Simulation summary

formula, space group, theory, result
monoclinic O7Si2TiY, C2, r2SCAN+U and HSE06, elastic constant (C46) 24.4 GPa
CdZn4Te5, P3m1, r2SCAN+rVV10 and r2SCAN, elastic constant (C11) 78.8 GPa; elastic constant (C12) 37.0 GPa; elastic constant (C13) 28.6 GPa; elastic constant (C33) 100 GPa; elastic constant (C44) 17.1 GPa; elastic constant (C14) 0.0 GPa
monoclinic AsP3Si2Zn2, C2, r²SCAN, elastic constant (C46) 0.5 GPa
cubic HgMg3Se4, P-43m, r2SCAN+rVV10 and r2SCAN, elastic constant (C11) 62.9 GPa; elastic constant (C12) 45.4 GPa; elastic constant (C44) 23.4 GPa
AgMgInSe3, Cm, r2SCAN+rVV10 and r2SCAN, elastic constant (C44) 16.8 GPa; elastic constant (C55) 14.4 GPa; elastic constant (C66) 9.0 GPa; elastic constant (C15) -2.2 GPa; elastic constant (C25) -4.8 GPa; elastic constant (C35) 6.1 GPa
BaSrCu2S2F2, P4mm, r²SCAN, elastic constant (C11) 127 GPa; elastic constant (C12) 33.7 GPa; elastic constant (C13) 52.7 GPa; elastic constant (C33) 99.8 GPa; elastic constant (C44) 39.3 GPa; elastic constant (C66) 22.8 GPa
cubic Ag3FO4S, P-43m, r²SCAN, elastic constant (C11) 81.1 GPa; elastic constant (C12) 70.5 GPa; elastic constant (C44) 9.0 GPa
orthorhombic MgP2Sr2, Cmc21, r2SCAN+rVV10 and r2SCAN, elastic constant (C44) 29.5 GPa; elastic constant (C55) 40.4 GPa; elastic constant (C66) 36.7 GPa
monoclinic Be2MgTe3, Cc, r2SCAN+rVV10 and r2SCAN, elastic constant (C44) 26.1 GPa; elastic constant (C55) 23.0 GPa; elastic constant (C66) 29.3 GPa; elastic constant (C15) 8.8 GPa; elastic constant (C25) -6.9 GPa; elastic constant (C35) -0.4 GPa
SrAg2SnSe2S2, C2, r2SCAN+rVV10 and r2SCAN, elastic constant (C46) -0.1 GPa
monoclinic Al2Cu3GaSe6, C2, r²SCAN, elastic constant (C44) 43.5 GPa; elastic constant (C55) 20.3 GPa; elastic constant (C66) 43.5 GPa; elastic constant (C15) -0.1 GPa; elastic constant (C25) 0.0 GPa; elastic constant (C35) 0.1 GPa
monoclinic MoO33Ta12, C2, r²SCAN, elastic constant (C11) 334 GPa; elastic constant (C12) 129 GPa; elastic constant (C13) 89.4 GPa; elastic constant (C22) 374 GPa; elastic constant (C23) 114 GPa; elastic constant (C33) 345 GPa